Calculations on monoclinic La₃Pd₈Zn₃ (space group C2/m) with r²SCAN yield a La 5d orbital occupancy per atom of 2.1, an E_F-referenced center of mass of the occupied La 5d partial DOS of -2.71 eV, a La 4f orbital occupancy per atom of 0.2, an E_F-referenced center of mass of the occupied La 4f partial DOS of -2.29 eV, a Pd 4d orbital occupancy per atom of 9.4 and an E_F-referenced center of mass of the occupied Pd 4d partial DOS of -2.99 eV.
Calculations on orthorhombic CrIn₂Se₄ (space group Imma) with r²SCAN+rVV10 yield a volume scaling exponent of the magnetic moment of 0.32 and a bulk modulus B of 61.7 GPa.